| formula | symmetry | system | theory | theoretical band gap [eV] |
|---|---|---|---|---|
| TaCuAl | Imma | - | DFT-HSE06 | 0.00 |
| RuIn$_{3}$ | P4$_{2}$/mnm | - | DFT-HSE06 | 0.57 |
| Cd$_{2}$InSn | P2$_{1}$/m | on the lattice of Ag2InSn | DFT-HSE06 | 0.00 |
| NaAlSe$_{2}$ | P$\bar{3}$m1 | - | DFT-HSE06 | 2.74 |